At the ωB97X-D3(BJ) level, gaseous Sn(allyl)Cl3⁺ (doublet, cation of: (allyl)trichlorotin) shows a largest Cl-Sn-allyl angle of 126 degrees.